Calculations on tetragonal Ti2CrPt2CuAl2 in P-4m2 with r2SCAN+SOC yield a density of states N(E) averaged over approximately E_F ± 0.4 eV of 0.440 states/eV per atom. With HSE06, we obtain for a substitutional Au impurity at the Pt site (Au_Pt) (next to 5 Ag and 3 Pt) in orthorhombic Sr2Pt5Ag5 in Pmmm (1 out of 10) a density of states N(E) averaged over approximately E_F ± 0.4 eV of 0.265 states/eV per atom. With r2SCAN, we obtain for a neutral Y-on-Mg antisite defect (Y_Mg) in cubic MgYHgTl in F-43m (32 atoms per supercell) a calculated HOMO-LUMO gap of 0.000 eV. Calculations on the (1 0 1) surface of tetragonal HfTi2Al4 in I4/mmm (16.6 Å slab) with HISS (remark: doubtful: it includes the strain energy of another functional's geometry) yield a surface energy per unit area of 1.95 J/m2. With r2SCAN+D3(BJ)-ATM, we obtain for a substitutional S impurity at the Sb site (S_Sb) (site 1 of 2) in trigonal In5AlP4Sb2 in P3m1 (1 out of 6) (remark: doubtful: it includes the strain energy of another functional's geometry) a substitution energy E_sub of -0.80 eV. Calculations on cubic gadolinium bismuthide (GdBi) in Fm-3m with WC yield a largest atomic spin magnetic moment of 6.941 Bohr magnetons. With r2SCAN, we obtain for the (0 1 0) surface of monoclinic CaGa4 in C2/m (6.1 Å slab) (remark: doubtful) a work function of 3.80 eV. Calculations on Ta6WMo in I4/mmm with r2SCAN yield a volume of 17.4 Å3/atom. Calculations on a two-dimensional structure of monoclinic ZrPt2Se4Te2 in Cm (number of layers: 1) with r2SCAN+rVV10+SOC (remark: doubtful) yield an electron affinity (EA) of 4.80 eV. Calculations on orthorhombic Ba3CaTeSe3 in Amm2 with r2SCAN (remark: doubtful) yield a conduction-band effective mass of 0.42 mₑ. Calculations on trigonal Pd2NiTe6 in P-31m with PBEsol+DMFT yield a largest screened d-shell local moment in the paramagnetic phase of 0.084 Bohr magnetons, a max. d-shell μ_inst of 1.015 Bohr magnetons and an effective mass enhancement of 1.071. Calculations on the (1 0 0) surface of orthorhombic HfIrGe in Pnma (12.9 Å slab) with r2SCAN yield a mean nearest-neighbour distance of 2.525 Å, a z_max − z_min of the slab's atomic positions of 11.93 Å and a minimum interatomic distance of 2.390 Å. Calculations on RbMgBi in P4/nmm with PBEsol yield a hole effective mass (harmonic mean over directions) of 0.397 mₑ. Calculations on the (1 0 0) surface of tetragonal Y2NBi in P4/nmm (9.0 Å slab) with HSEsol yield a calculated band gap of 0.69 eV. With r2SCAN+rVV10+SOC, we obtain for a substitutional Pb impurity at the In site (Pb_In) (site 6 of 6) in monoclinic In6GaAs7 in Cm (1 out of 18) (remark: doubtful) a substitution energy E_sub of 1.36 eV. With r2SCAN+SOC, we obtain for orthorhombic ZrIr in Cmcm a density of states N(E) averaged over approximately E_F ± 0.2 eV of 0.368 states/eV per atom.